Cl adatom on Ru(0001) precovered with 9.8 O atoms per nm², 1.02 nm² cell
functional: rev-vdW-DF2
closest Cl(ads)–Ru(surf) contact: 2.49 Å